Within r²SCAN, Si5C3Ge2 in I-4m2, #119 (biaxially strained by -0.8% in the (001) plane) is found to have a volume per atom of 13.8 Å^3/atom.